## Sc6RhCu5 (Cmmm)
r²SCAN results
CIE 1976 lightness: 69
CIE 1976 a* coordinate: 8
colour coordinate b*: 12
colour coordinate C* (CIELAB): 15